Compound & Theory & Remark & Vth change [V] & Change in thickness on adding the layer [Å] & Formation energy per cation from the crystalline oxide [eV] \\
\hline
amorphous SiO₂/largely crystalline HfO₂ with a layer of Ge-Tl oxide containing 50% Ge and 50% Tl & r2SCAN & a learned potential made the glass & -0.809 & 2.693 & -0.323 \\
amorphous SiO₂/largely crystalline HfO₂ with a mixed oxide layer of 50% La and 50% Lu at 10.9×10¹⁴ cations/cm² & r2SCAN & a learned potential made the glass; this method failed its lab check & -0.626 & 4.019 & -0.157 \\
amorphous SiO₂/largely crystalline HfO₂ with a layer of Eu-Rb oxide containing 50% Eu and 50% Rb & r2SCAN & a learned potential made the glass & -1.350 & 2.817 & -1.070 \\
amorphous SiO₂/largely crystalline HfO₂ with a layer of Ac-Mg oxide containing 75% Ac and 25% Mg & r2SCAN & a learned potential made the glass & -0.437 & 2.903 & -0.505 \\
amorphous SiO₂/largely crystalline HfO₂ with a layer of Be-Ta oxide containing 75% Be and 25% Ta & r2SCAN & a learned potential made the glass & 0.172 & 1.651 & 0.479 \\
a-SiO₂/mostly crystalline HfO₂ interface with a layer of Zr oxide at a coverage of 3.6×10¹⁴ cations/cm² & r2SCAN & a learned potential made the glass; this method failed its lab check & -0.005 & 1.338 & 0.443 \\
a-SiO₂/mostly crystalline HfO₂ interface with a layer of V oxide at a coverage of 3.6×10¹⁴ cations/cm² & r2SCAN & a learned potential made the glass; this method failed its lab check & -0.183 & 1.880 & -0.175 \\
amorphous SiO2/largely crystalline HfO2 with an oxide layer of 75% Sm and 25% Al & r2SCAN & a learned potential made the glass & -0.410 & 2.589 & -0.105 \\
amorphous SiO2/largely crystalline HfO2 with an oxide layer of 75% Ca and 25% Na & r2SCAN & a learned potential made the glass & -1.138 & 1.907 & -0.806 \\
amorphous SiO₂/largely crystalline HfO₂ with a layer of Ho-Nb oxide containing 75% Ho and 25% Nb & r2SCAN & a learned potential made the glass & -0.393 & 2.717 & -0.050 \\
amorphous SiO₂/largely crystalline HfO₂ with a layer of In-Th oxide containing 50% In and 50% Th & r2SCAN & a learned potential made the glass & -0.200 & 2.784 & 0.509 \\
amorphous SiO2/largely crystalline HfO2 with an oxide layer of 75% V and 25% Mg & r2SCAN & a learned potential made the glass & -0.154 & 3.091 & -0.192 \\
amorphous SiO₂/largely crystalline HfO₂ with a layer of B-Bi oxide containing 50% B and 50% Bi & r2SCAN & a learned potential made the glass & -0.601 & 2.643 & -0.207 \\
amorphous SiO₂/largely crystalline HfO₂ with a layer of Dy-Gd oxide containing 50% Dy and 50% Gd & r2SCAN & a learned potential made the glass & -0.397 & 2.571 & -0.126 \\
amorphous SiO₂/largely crystalline HfO₂ with a layer of Ti-Yb oxide containing 75% Ti and 25% Yb & r2SCAN & a learned potential made the glass & -0.087 & 2.455 & 0.097 \\
amorphous SiO2/largely crystalline HfO2 with an oxide layer of 75% W and 25% Ce & r2SCAN & a learned potential made the glass & -0.380 & 4.060 & 0.175 \\
amorphous SiO₂/largely crystalline HfO₂ with a mixed oxide layer of 50% Pr and 50% Ti at 3.6×10¹⁴ cations/cm² & r2SCAN & a learned potential made the glass; this method failed its lab check & -0.266 & 1.353 & -0.273 \\
a-SiO₂/mostly crystalline HfO₂ interface with a layer of Al oxide at a coverage of 3.6×10¹⁴ cations/cm² & r2SCAN & a learned potential made the glass; this method failed its lab check & 0.254 & 1.008 & 0.476 \\
a-SiO₂/mostly crystalline HfO₂ interface with a layer of Ga oxide at a coverage of 3.6×10¹⁴ cations/cm² & r2SCAN & a learned potential made the glass; this method failed its lab check & 0.100 & 1.097 & 0.367 \\
amorphous SiO₂/largely crystalline HfO₂ with a layer of Ge-Lu oxide containing 50% Ge and 50% Lu & r2SCAN & a learned potential made the glass & -0.124 & 2.583 & 0.228 \\
amorphous SiO₂/largely crystalline HfO₂ with a layer of Zr-P oxide containing 75% Zr and 25% P & r2SCAN & a learned potential made the glass & -0.114 & 2.965 & 0.038 \\
amorphous SiO₂/largely crystalline HfO₂ with a layer of Al-Y oxide containing 75% Al and 25% Y & r2SCAN & a learned potential made the glass & -0.074 & 2.096 & 0.257 \\
amorphous SiO₂/largely crystalline HfO₂ with a layer of Ga-Tc oxide containing 50% Ga and 50% Tc & r2SCAN & a learned potential made the glass & -0.066 & 4.043 & 0.026 \\
amorphous SiO2/largely crystalline HfO2 with an oxide layer of 50% Mo and 50% Ti & r2SCAN & a learned potential made the glass & -0.268 & 3.440 & -0.005 \\